melt-quenched amorphous InGaZnO$_{4}$ (quench rate 270 K/ps), In atom (bonded to 4 O; 3.15 Å from the defect) at an O vacancy holding one H (charge -1; as H on metal; the missing O was bonded to 2 In, 1 Ga and 1 Zn; nearest metals In at 1.9 Å, Ga at 1.9 Å, Zn at 2.0 Å, In at 2.7 Å and Ga at 3.6 Å)
functional: DFT-r2SCAN
remark: such values missed their lab check, which had only other elements; a learned potential made the glass; it may ionize in a larger cell; metals trap two of the electrons, and in HSE06 such forms are almost never as stable as charge +1
¹¹⁵In NQCC (C_Q): 121 MHz
electric field gradient asymmetry parameter: 0.88